DFT results

Hf$_{2}$BN [Cmcm, no. 63] / DFT (r2SCAN) / bulk modulus: 231 GPa